[DFT (r2SCAN)] cubic Ti-W-Cr compound TiWCr4 [F-43m]: ε_2 at 0.5 eV excluding the intraband (Drude) term = 57, ε_2 at 0.75 eV excluding the intraband (Drude) term = 33, ε_2 at 1 eV excluding the intraband (Drude) term = 25, ε_2 at 1.25 eV excluding the intraband (Drude) term = 32, ε_2 at 1.5 eV excluding the intraband (Drude) term = 35, ε_2 at 2 eV excluding the intraband (Drude) term = 54